Calculated properties

* RbNaNi$_2$Ir$_2$AlSi$_3$ (P4mm): r2SCAN+rVV10 shear modulus 27 GPa, Young's modulus 68 GPa
* cubic antiperovskite Ni$_3$GaN: DFT-r2SCAN shear modulus 72 GPa, Young's modulus 195 GPa